Simulation summary

Cu4Al2InGaO8 in C2/m; SOGGA (remark: doubtful: it includes the strain energy of another functional's geometry); energy of mixing ΔE_mix (reference states: Cu2AlGaO4 and Cu2AlInO4, both in space group P2/m): 13.78 meV/atom